First-principles data

We ran r²SCAN+rVV10 on a full inhibitor layer of CF3C2H4SH (bound by CF3C2H4SH + OH* → C3H4SF3* + H2O) on amorphous HfO2 with 6.7 OH per nm² (1.19 nm² cell, 3.3 molecules per nm²) (remark: one patch of a glass that a learned potential made) and found that its mean length of the S-Hf bonds to the surface is 2.66 Å, its mean Bader charge of a molecule's largest adsorbed fragment is -0.61 e and its change in the cell's dipole moment from the uninhibited surface (positive if its positive end points outward) is -0.73 e Å.